{"formula": "KTl₂TaSe₄", "sg": "I4̄2m", "xc": "r2SCAN+rVV10", "mean atomic volume [Å³ per atom]": 30.7}